At the MACE-MPA-0 (machine-learned potential) level, Y3AuZn2 in #123 shows a bulk elastic modulus of 65 GPa.